Computed values

Q: What does r2SCAN meta-GGA give for Ni replacing Si at the (110) twin boundary in NiSi with the MnP structure (replacing Si at a distance of 1.0 Å from the grain-boundary plane, 0.68 nm² per antisite atom) (remark: not checked against measurements)?
A: The E_seg relative to a substitutional site in bulk NiSi (negative if bound) is -0.65 eV.